r²SCAN gives Ca2Sc2Pb2O (I4/mmm) a density of states at the Fermi level with spin-orbit coupling of 0.11 per eV per atom.

r²SCAN gives Sc2Zn2Sn (P4/mbm) a density of states at the Fermi level with spin-orbit coupling of 0.36 per eV per atom.

r²SCAN+rVV10 predicts that CrSnSe3 (P2_1/m) has a density of states at the Fermi level with spin-orbit coupling of 0.17 per eV per atom.

r²SCAN+rVV10 gives BaZnSnSb2 (Cmc2_1) a density of states at the Fermi level with spin-orbit coupling of 0.08 per eV per atom.